r2SCAN+SOC predicts that Ti4Mo3 [R-3m] (remark: doubtful: it includes the strain energy of another functional's geometry) has a ΔHf of -0.05 eV atom⁻¹.

r2SCAN meta-GGA gives Mg2YAs2 [P-3m1, #164] a ΔHf of -1.04 eV atom⁻¹.

DFT (PBEsol) predicts that Mn2FeGeN [I4/mcm] has a ΔHf of -0.35 eV atom⁻¹.

rVV10 gives CoTeI [Pmmn, #59] a ΔHf of -0.27 eV atom⁻¹.

SevenNet-0 (machine-learned potential) predicts that BaY2O2 [I4/mmm, #139] (remark: doubtful: it relaxed to a cell whose proportions differ from the given one's by over 8%) has a ΔHf of -2.31 eV atom⁻¹.

r2SCAN+rVV10 gives HfZr6Ti5Fe2Se4 [Cm, #8] a ΔHf of -0.66 eV atom⁻¹.

PET-OMat-S (machine-learned potential) predicts that Zr2TaSi2 [P4/mbm, #127] has a ΔHf of -0.84 eV atom⁻¹.

r2SCAN+D3(BJ)+SOC predicts that AuCu5 [Cmmm, #65] (remark: doubtful: it includes the strain energy of another functional's geometry) has a ΔHf of -0.02 eV atom⁻¹.

WC predicts that Sr2AgPdAu8 [P-6m2] (remark: doubtful: it includes the strain energy of another functional's geometry) has a ΔHf of -0.46 eV atom⁻¹.

HSE06 hybrid DFT gives MgZn2Te3 [Cmc2_1, #36] a ΔHf of -0.75 eV atom⁻¹.

WC gives Zn2CdHgAs8 [C222, #21] (remark: doubtful: it includes the strain energy of another functional's geometry) a ΔHf of -0.01 eV atom⁻¹.

r2SCAN meta-GGA gives HfTaN2 [P-3m1, #164] a ΔHf of -1.22 eV atom⁻¹.